| compound | space group | functional | remark | result |
|---|---|---|---|---|
| ordered BaAu2Sn1.5Ge0.5 | P-4m2, no. 115 | r2SCAN meta-GGA | - | interband ε2 (0.5 eV) 66; interband ε2 (0.75 eV) 38; interband ε2 (1 eV) 21; interband ε2 (1.25 eV) 22; interband ε2 (1.5 eV) 18; interband ε2 (2 eV) 14 |
| BaRh2Si2 | P2_1/c, no. 14 | r2SCAN meta-GGA | metallic, and in good metals electrons carry most of the heat | bulk over shear modulus 2.51; longitudinal sound speed 5.11 km/s; transverse sound speed 2.61 km/s; mean sound speed 2.92 km/s; Debye temperature 318 K; minimum lattice thermal conductivity 0.77 W/(m K) |